Calculated properties

ordered Hf0.5Zr1.5MoGe2 in Amm2
functional: DFT-LDA
density of states within about 0.2 eV of the Fermi energy: 0.339 states/eV per atom

Y2Pt4ZnGa3 in P-4m2, -1.2% uniaxial strain along [110]
functional: DFT-LDA
density of states within about 0.2 eV of the Fermi energy: 0.431 states/eV per atom

Fe4C2AsSe in P-6m2
functional: GAM
remark: doubtful: it relaxed to a cell whose proportions differ from the given one's by over 8%
density of states within about 0.2 eV of the Fermi energy: 0.843 states/eV per atom
degree of spin polarisation around E_F: -61.53 %
highest spin magnetic moment among all atomic sites: 2.176 μB

Co2 Ru1 Ta1 in P4/mmm
functional: DFT (r2SCAN)
density of states within about 0.2 eV of the Fermi energy: 0.897 states/eV per atom
average electron speed at the Fermi level: 3.449 10⁵ m/s

S4 Sn2 Te2 Zr1 in P-3m1, under 8 GPa
functional: HSEsol
density of states within about 0.2 eV of the Fermi energy: 0.214 states/eV per atom

S2 V1 in P-3m1
functional: DFT-LDA
density of states within about 0.2 eV of the Fermi energy: 0.718 states/eV per atom
average electron speed at the Fermi level: 3.222 10⁵ m/s

Hf3ZrBi2P2 in P3m1
functional: r²SCAN+SOC
density of states within about 0.2 eV of the Fermi energy: 0.228 states/eV per atom

Au1 Cd1 Sc1 in P4/mmm
functional: TM
density of states within about 0.2 eV of the Fermi energy: 0.492 states/eV per atom

Cu4 Ni1 Pt2 Rh1 in I4/mmm, (001) biaxial strain, ε_∥ = -1.5%, ε_⊥ = 0
functional: HISS+SOC
density of states within about 0.2 eV of the Fermi energy: 0.554 states/eV per atom
strain energy E_s: 7.820 meV atom⁻¹
average in-plane normal stress (+ tensile, − compressive): -6.843 GPa

BaCa3Sn2Sb4 in C2
functional: DFT (PBEsol)
density of states within about 0.2 eV of the Fermi energy: 0.378 states/eV per atom

Fe3 Ni2 in P4/mmm, [100] axis strained uniaxially by +1.6%
functional: MGGAC
density of states within about 0.2 eV of the Fermi energy: 0.673 states/eV per atom
degree of spin polarisation around E_F: -61.28 %
highest spin magnetic moment among all atomic sites: 2.983 μB
experimental value: unstrained Fe0.6Ni0.4 (alloy, Fm-3m): ordered moment 2.44 μB (polycrystal, for Fe, 298 K, disordered, neutron scattering)

CdSc2CSn in P4/mmm
functional: DFT (r2SCAN)
density of states within about 0.2 eV of the Fermi energy: 0.232 states/eV per atom
isotropic shear modulus μ (Hill approximation): 64.35 GPa
Young's modulus (Voigt–Reuss–Hill average): 158.3 GPa
stiffness matrix element C11: 199.6 GPa
stiffness matrix element C12: 45.13 GPa
stiffness matrix element C13: 55.03 GPa

V1 W3 Zr2 in P4/mmm
functional: DFT (r2SCAN)
density of states within about 0.2 eV of the Fermi energy: 1.294 states/eV per atom

Be2 Hf1 in P6/mmm, [11-20] axis strained uniaxially by +0.75%
functional: GW (G₀W₀@PBEsol)
density of states within about 0.2 eV of the Fermi energy: 0.514 states/eV per atom
average electron speed at the Fermi level: 5.328 10⁵ m/s

Nb7 Sn1 in I4/mmm
functional: HISS
density of states within about 0.2 eV of the Fermi energy: 0.918 states/eV per atom

Nb1 Pb1 S3 in Pm-3m
functional: LDA+SOC
density of states within about 0.2 eV of the Fermi energy: 0.463 states/eV per atom

TiRu2RhAl2 in P4mm
functional: SG4
density of states within about 0.2 eV of the Fermi energy: 0.344 states/eV per atom

As1 Bi1 Y2 in P4/mmm, with the lattice vectors of Y2AsSb
functional: sX-LDA
density of states within about 0.2 eV of the Fermi energy: 0.089 states/eV per atom

Cd3SnSe3Te in Amm2, on the lattice of Pb3SnSe3Te
functional: DFT-LDA
density of states within about 0.2 eV of the Fermi energy: 0.126 states/eV per atom

N2 Pb1 Ti4 Zn1 in P-6m2, (0001) plane strained biaxially by -0.8%
functional: hybrid DFT (HSE06)
density of states within about 0.2 eV of the Fermi energy: 0.436 states/eV per atom
strain energy E_s: 1.233 meV atom⁻¹
average in-plane normal stress (+ tensile, − compressive): -1.756 GPa

Cu1 Ti1 V2 in P4mm
functional: PBEsol+SOC
density of states within about 0.2 eV of the Fermi energy: 1.172 states/eV per atom
average electron speed at the Fermi level: 2.435 10⁵ m/s

Mg3NbAu4 in P4/mmm, -1% biaxial strain in the (001) plane
functional: WC
remark: doubtful: the k-mesh, or the interpolation on it, may be too coarse
density of states within about 0.2 eV of the Fermi energy: 0.422 states/eV per atom

AgCu2AsSe4 in I-42m, on the lattice of AgCu2SbSe4
functional: PBEsol+D3(BJ)
density of states within about 0.2 eV of the Fermi energy: 0.233 states/eV per atom

CrCo3S4 in P-43m
functional: v2-sregTM
remark: doubtful: the average over energy may be far from the value at the Fermi level itself, and can even change the other way
density of states within about 0.2 eV of the Fermi energy: 0.885 states/eV per atom

C2 In1 Mg1 Sc4 in P-6m2
functional: vdW-DF-cx
density of states within about 0.2 eV of the Fermi energy: 0.705 states/eV per atom

Ba2Zn2GeSn in P-6m2
functional: LAK
density of states within about 0.2 eV of the Fermi energy: 0.209 states/eV per atom

Cr2 Pd1 Te6 in P-31m
functional: hybrid DFT (HSE06)
density of states within about 0.2 eV of the Fermi energy: 0.287 states/eV per atom
degree of spin polarisation around E_F: 11.57 %
highest spin magnetic moment among all atomic sites: 3.136 μB

Co1 Fe4 Nb1 in F-43m
functional: DFT (PBEsol)
density of states within about 0.2 eV of the Fermi energy: 1.181 states/eV per atom
degree of spin polarisation around E_F: -38.66 %
isotropic shear modulus μ (Hill approximation): 111.0 GPa
Young's modulus (Voigt–Reuss–Hill average): 285.4 GPa
stiffness matrix element C11: 335.1 GPa
stiffness matrix element C12: 164.9 GPa

Co3 In3 Pd2 in P-62m
functional: DFT (PBEsol)
density of states within about 0.2 eV of the Fermi energy: 1.018 states/eV per atom
degree of spin polarisation around E_F: -72.50 %
highest spin magnetic moment among all atomic sites: 1.294 μB

Mo1 O3 Sr1 in Imma, [001] axis strained uniaxially by -0.75%
functional: HSE12+SOC
remark: doubtful
density of states within about 0.2 eV of the Fermi energy: 0.327 states/eV per atom

ordered Sr0.2Ca0.8Ag in P4/mmm, (001) plane strained biaxially by +1%
functional: mTASK
density of states within about 0.2 eV of the Fermi energy: 0.616 states/eV per atom

Al4 Co3 Cu1 in Pmmm
functional: DFT (PBEsol)
density of states within about 0.2 eV of the Fermi energy: 0.547 states/eV per atom
degree of spin polarisation around E_F: -2.81 %
highest spin magnetic moment among all atomic sites: 0.199 μB